DFT results

scalar-relativistic r²SCAN run on an isolated pair of neutral Ca and Re atoms, lowest electronic state found, relative to the separate atoms (remark: not checked against measurements) finished: pair potential V(r) at r = 0.3 Å = 8541.0 eV, pair potential V(r) at r = 0.35 Å = 5707.8 eV, pair potential V(r) at r = 0.4 Å = 3920.6 eV, pair potential V(r) at r = 0.45 Å = 2746.9 eV, pair potential V(r) at r = 0.5 Å = 1972.5 eV, pair potential V(r) at r = 0.6 Å = 1088.4 eV
PBEsol on HSE06 geometries run on 4H-SiC (P6₃mc), substitutional Cl impurity at the C site complexed with an O interstitial defect, 4H polytype, charge 0, spin 1/2, on the quasi-cubic site of C, about Cs symmetry, nucleus: Si with 4 C at 1.90 to 1.91 Å, 3.38 Å from the atom with the most spin finished: Voronoi spin population of the atom = 0.016 electrons
r²SCAN+rVV10 run on polar orthorhombic (Pca21) Hf0.5Zr0.5O2 with Gd on 18.8% of the cation sites and compensating vacancies on 4.69% of the O sites, stress-free, one quasi-random Hf13Zr13Gd6O61 cell (remark: not checked against measurements; the polar phase is strongly distorted; a more distorted form of the stress-free polar phase is lower) finished: orientationally averaged ε∞ = 4.70
HSE06 run on Si dangling bond back-bonded to two O atoms and one Si atom near the SiO₂/Si₀.₇₅Ge₀.₂₅(110) interface (Si₀.₇₅Ge₀.₂₅ strained to Si), 1.4 Å into the amorphous SiO2 from interface 1, total charge -1, reaction: Si-H + H in a bond of the channel → bare Si + H2 (remark: one path at one site in one model; the bonds that change differ from those named; this method missed its lab check) finished: forward reaction barrier = 2.16 eV
r²SCAN+SOC run on ZrSi2-type LuGe₂, r2SCAN structure, axes c < a < b finished: vF (Fermi-surface average) = 8.72 ×10⁵ m/s
r²SCAN+rVV10 run on free-standing (001) slab of monoclinic (P21/c) ZrO₂ with 2 cation layers, bare (remark: not checked against measurements; it may have no barrier to the lower form; only metastable) finished: surface energy (mean of both faces) = 2.0 J/m2, E − E(bulk monoclinic P21/c) = 1693.7 meV per cation, E_rel with respect to the lowest minimum located for this film = 361 meV per cation, abs. face-to-face vacuum-level offset = 0.02 eV
BEEF-vdW on rescaled rev-vdW-DF2 geometries run on one F atom filling a single Ru vacancy 2.1 Å beneath the Al/Ru-terminated (110) facet of RuAl, F relaxes off the site (remark: the same calculation in rev-vdW-DF2 missed its lab check on pure metals) finished: F-for-Ru substitutional energy with μ(F) = E(HF, gas) − ½E(H₂, gas) and μ(Ru) = E(solid Ru) per atom = 2.07 eV, energy change on moving the impurity to this site from an equivalent site 4.2 Å below the surface = -0.52 eV
detailed balance with unit sticking on RPBE//rev-vdW-DF2 run on Cl adatom on the Al-terminated (110) surface of Al₃Ta (remark: the same calculation in rev-vdW-DF2 missed its lab check on binding energies) finished: lg(k_des/s⁻¹) at T = 200 °C = -23.2, lg(k_des/s⁻¹) at T = 300 °C = -16.7, lg(k_des/s⁻¹) at T = 400 °C = -12.1